Crystal, Space group, Case, Theory, Remark, Result
yttrium thallium gallium iodide YTl2GaI6, R3, "neutral hydrogen interstitial, 30-atom cell", DSH, doubtful, theoretical widest gap near the Fermi level 1.856 eV
cadmium zinc selenide CdZn2Se3, P3m1, "aluminum at the cadmium position, 1 in 4", DFT (LDA), -, theoretical widest gap near the Fermi level 0.789 eV; theoretical gap between filled and empty levels 0.000 eV